rhombohedral Al2BC (R-3m, #166); PBEsol, Reuss's bound at 300 K; BR (300 K, PBEsol): 150 GPa